Formula; Symmetry; Theory; Hole effective mass m_h* harmonically averaged over directions [m_e]; Modulus of rigidity (Hill average) [GPa]; Polycrystalline Young's modulus (Hill) [GPa]; C11 [GPa]; C12 [GPa]
Y2In3Ga3N8; P3m1; PBEsol; 0.385; 41.36; 112.9; 213.4; 95.64